crystal; system; theory; remark; log10 uptake-rate ratio, Co(0001) over SiO₂, at 250 °C (lower bound); log10 uptake-rate ratio, Co(0001) over SiO₂, at 350 °C (lower bound); upper estimate of log10 of the uptake rate on Co(0001) relative to SiO₂ at 250 °C; upper estimate of log10 of the uptake rate on Co(0001) relative to SiO₂ at 350 °C
bare Co(0001) versus amorphous SiO2 with 4.1 OH per nm²; "initial uptake of tricarbonyl(trimethylenemethane)ruthenium after the inhibitor ethanol (100 Pa; a full layer wherever it stays), precursor at 10 Pa"; transition-state theory on rev-vdW-DF2//r2SCAN+rVV10 (no better than guessing on published processes); "this method missed its lab check on sticking probabilities; first steps on ideal surfaces, not a film's selectivity; one patch of a glass that a learned potential made; the limits are for a further step that takes 1 s or no time; the reference surface relaxed to a lower form; the slab has a lower form; this approach missed its lab check on selectivity; uptake on Co(0001) is rough"; -8.8; -7.4; -6.5; -3.3